DFT results

The Sn(Ga)–In(Ga) pair in β-Ga2O3 (No. 12) (charge +1, on the Ga site with 6 O at 1.94 to 2.07 Å, atom: Sn with 6 O at 2.01 to 2.11 Å, part of the defect) was studied in r²SCAN ΔSCF (remark: such values missed their lab check, which had only other elements), where its core-level Sn 3d binding-energy shift (relative to Sn on Ga's site at charge +1) equals 0.01 eV, its initial-state part of the Sn 3d shift (relative to Sn on Ga's site at charge +1) equals 0.01 eV and its final-state (screening) part of the Sn 3d shift (relative to Sn on Ga's site at charge +1) equals 0.00 eV. Co replacing Ni at the coincidence heterointerface of NiAl(110) and the Si-terminated (111) face of 3C-SiC (areal solute density 1/1.16 nm⁻², commensurate 10:14 surface cells, θ = 10.9°, ε(SiC) = 1.4%, -0.6%) was studied in r²SCAN (remark: not checked against measurements; an idealized interface, with no sites tried inside the SiC), where its free-surface segregation energy from a substitutional site in bulk NiAl (negative if bound) (solute on the NiAl fracture surface) equals 0.04 eV.